DFT results

Compound & Symmetry & Case & Theory & Electronic DOS in a window of about ±0.4 eV centered on the Fermi energy [states/eV per atom] & Spin polarisation of the electronic states near the Fermi level [%] & Total spin moment m$_{s}$ of the cell [Bohr magnetons] & Maximum spin magnetic moment on a single atom [Bohr magnetons] \\
\hline
MgLa$_{2}$MoO$_{6}$ & No. 148 & neutral antisite magnesium on the lanthanum sublattice (MgLa), 30-atom cell & r2SCAN meta-GGA & 0.228 & 99.89 & 5 & 1.013 \\